Calculated properties

crystal	space group	system	measured	functional	result
LiNiO2	I41/a	-	-	r²SCAN+U	bulk modulus 139 GPa
monoclinic Na2TeI6	P2_1/c	-	-	r²SCAN+rVV10	volume 37.1 Å³/atom
chalcopyrite magnesium silicon nitride	I-42d	-	MgSiN2 (Pna21): band gap = 5.6 eV (X-ray emission and absorption)	DFT-HSE06	theoretical band gap 4.74 eV
NiCrO4	Cmcm	double counting: following, bands: r2scan, kelvin: 600	-	r²SCAN+DMFT at 600 K	magnetic ions' share of the states at the poorer edge of the gap by DMFT, taken as 0 if there is no gap or a wide band sets it 2 %
rhombohedral Na9Fe4Mo5O24(PO4)	R3m	-	-	r²SCAN+U	bulk modulus 73 GPa
rhombohedral Y-Cr-Co compound Y2CrCo3	R-3m	-	-	DFT-PBEsol	volume 14.7 Å³/atom
trigonal scandium indium nitride ScIn2N3	P3m1	-	-	DFT-r2SCAN	energy of formation -0.69 eV/atom
Ca2PbTe3	Immm	-	-	r²SCAN+rVV10	density 5.64 g/cm³; energy above competing phases 15 meV/atom; cohesive energy 3.94 eV/atom
monoclinic La2ScNiPt2C4	Pm	-	-	DFT-r2SCAN	theoretical band gap 0.00 eV
rhombohedral cobalt aluminum silicide Co5AlSi2	R-3m	-	-	DFT-r2SCAN	largest atomic moment 1.83 μB; magnetisation 0.75 T; size of the spin polarisation at Fermi level 47 %; lead of parallel spins over the best other order 35 meV per magnetic atom
orthorhombic platinum titanium oxide PtTi2O6	Pnnm	-	-	DFT-r2SCAN	density 6.74 g/cm³; energy above competing phases 12 meV/atom; cohesive energy 5.98 eV/atom
trigonal Co2As2O7 (cobalt(II) pyroarsenate)	P3	-	-	r²SCAN+U	mean voltage with Li down to 1.5 V 2.75 V; capacity for Li down to 1.5 V 371 mAh/g; change of volume with Li down to 1.5 V 13 %; share of the capacity that fully reducing Co could supply 76 %